{"formula": "bonaccordite (Ni2FeO2(BO3))", "xc": "r2SCAN+U", "ρ_calc [g/cm^3]": 5.16, "decomposition energy ΔEd (compound minus competing phases) [meV/atom]": -20, "experimental value": "density 5.19 g/cm³ (bonaccordite)"}
{"formula": "AgTaO3", "sg": "R-3c, No. 167", "xc": "r2SCAN", "ρ_calc [g/cm^3]": 9.23, "decomposition energy ΔEd (compound minus competing phases) [meV/atom]": -1, "atomization energy per atom [eV atom⁻¹]": 6.10, "experimental value": "AgTaO3 (perovskite type): density 9.244 g/cm³ (X-ray cell volume)"}
{"formula": "Ta2Fe7", "sg": "Fmmm, No. 69", "xc": "r2SCAN", "ρ_calc [g/cm^3]": 10.77, "decomposition energy ΔEd (compound minus competing phases) [meV/atom]": 23, "atomization energy per atom [eV atom⁻¹]": 5.43, "DOS(EF) [per eV per atom]": 0.49}
{"formula": "Hf2Zr2Co2In5", "sg": "Pbam, No. 55", "xc": "r2SCAN", "ρ_calc [g/cm^3]": 9.35, "decomposition energy ΔEd (compound minus competing phases) [meV/atom]": 81, "atomization energy per atom [eV atom⁻¹]": 4.44, "DOS(EF) [per eV per atom]": 0.51}